hexagonal Zr6AlSiC4 (space group P-6m2) / r²SCAN / computed energy gap: 0.00 eV
HfGeO4 (space group P-4m2) / HSE06@PBE / computed energy gap: 2.37 eV